Calculated properties

With PET-OMat-S (machine-learned potential), we obtain for a neutral Pd vacancy in hexagonal BaPdTe (P6₃/mmc, #194) (supercell size: 24 atoms, reference: pure elements) a formation energy of 0.20 eV. With WC, we obtain for a neutral Cu vacancy in orthorhombic CsCuSe₄ (P2₁2₁2₁, #19) (supercell size: 48 atoms, reference: pure elements) (remark: doubtful: it includes the strain energy of another functional's geometry) a formation energy of 0.89 eV. Calculations on a neutral Ga vacancy (4-fold site) in tetragonal Sr₂MgAg₄Ga₃ (P-4m2, #115) (supercell size: 30 atoms, reference: pure elements) with r2SCAN+D3(BJ)-ATM yield a formation energy of 1.47 eV. Calculations on a neutral H vacancy in rhombohedral SrAsH (R3m, #160) (supercell size: 48 atoms, reference: pure elements) with MACE-MPA-0 (machine-learned potential) yield a formation energy of 0.42 eV. With vdW-DF, we obtain for a neutral Nb vacancy in ferroelectric LN (supercell size: 40 atoms, reference: pure elements) (remark: doubtful: it includes the strain energy of another functional's geometry) a formation energy of 16.68 eV. With r2SCAN+SOC, we obtain for a neutral Zn self-interstitial in monoclinic Hf₂Au₈Zn (C2/m, #12) (supercell size: 33 atoms, reference: pure elements) (remark: doubtful: it includes the strain energy of another functional's geometry) a formation energy of 0.39 eV. With r2SCAN meta-GGA, we obtain for a neutral Au vacancy in rhombohedral Ba₂AuO₂I (R-3m, #166) (supercell size: 24 atoms, reference: pure elements) a formation energy of 2.28 eV. Calculations on a neutral Al vacancy in LiAlO2 (I41/amd) (40-atom cell, from the pure elements) with r2SCAN meta-GGA yield a formation energy of 12.67 eV. With DFT (PBEsol), we obtain for neutral Ru on the Mg site in cubic MgTaRuCo (F-43m, #216) (supercell size: 32 atoms, reference: pure elements) a formation energy of 1.65 eV. Calculations on a neutral Cr vacancy in cubic CrAl (Fd-3m, #227) (32-atom supercell, Cr-rich conditions) with MS0 yield a formation energy of 1.96 eV. Calculations on a neutral Zn-on-Cu antisite (site 3 of 4) in Cu9ZnGa2 (P4/mmm) (48-atom cell, from the pure elements) with DFT (PBEsol) yield a formation energy of 0.12 eV. With r2SCAN meta-GGA, we obtain for a neutral Mg self-interstitial in tetragonal Sr₂MgAg₃Bi₄ (P-4m2, #115) (supercell size: 30 atoms, reference: pure elements) a formation energy of 2.36 eV. With r2SCAN meta-GGA, we obtain for a neutral S vacancy in Cs2Ni3S4 (Fmmm) (36-atom cell, from the pure elements) a formation energy of 2.69 eV. With r2SCAN+SOC, we obtain for neutral Ga on the Ir site in tetragonal BaIrPtGa₂ (P4/nmm, #129) (supercell size: 30 atoms, reference: pure elements) (remark: doubtful: it includes the strain energy of another functional's geometry) a formation energy of 0.62 eV. With rev-vdW-DF2, we obtain for neutral S on the Se site (site 5 of 5) in monoclinic Nb₂W₂S₃Se₅ (Pm, #6) (supercell size: 24 atoms, reference: pure elements) (remark: doubtful: it includes the strain energy of another functional's geometry) a formation energy of -0.63 eV. With r2SCAN meta-GGA, we obtain for a neutral B interstitial defect in tetragonal Nb₂Cr (I4/mmm, #139) (27-atom supercell, Nb-rich conditions) a formation energy of 0.20 eV.